titanium monosilicide [No. 62], unsupported Ø 0.56 nm nanowire with [010] axial orientation, made, 6 atoms per repeat, as Ti3Si3; DFT-r2SCAN; broken-bond fraction of the ideal bulk-truncated structure (bulk bonds ≤ 3.08 Å) 46 %; undercoordinated atom fraction (as cut, before relaxation) 100 %
the third intermediate in the aqueous cleavage of the Ga-O bond of Ga(OH)2(H2O)-OGa(OH)2(H2O) (a cluster model of Ga2O3) by HO2⁻ (keeping its O-O bond), 3 further explicit waters, etchant at 1 mol/L, a path on which the metal first binds the new group; at this point: with the bond whole and a new group other than water on the metal; ωB97M-V/SMD//B3LYP-D4; Wiberg bond order between the central Ga and the leaving O 0.50; IAO charge on the central Ga atom 1.36 e; IAO charge on the leaving O -0.84 e